DFT results

LuSi (lutetium monosilicide) (Cmcm), Si-rich by 0.2 at.%; PBEsol + transition-state theory with r²SCAN vibrations (remark: the same calculation in r2SCAN missed its lab check on diffusion in compounds; a lower path may exist); activation energy for net-transport (not tracer) diffusion of Lu along the a axis at 300 °C: 2.46 eV; base-10 logarithm of the net-transport diffusion coefficient of lutetium along [100], as distinct from its tracer value, in cm²/s at 100 °C: -38.8; base-10 logarithm of the net-transport diffusion coefficient of lutetium along [100], as distinct from its tracer value, in cm²/s at 300 °C: -27.2; base-10 logarithm of the net-transport diffusion coefficient of lutetium along [100], as distinct from its tracer value, in cm²/s at 400 °C: -24.0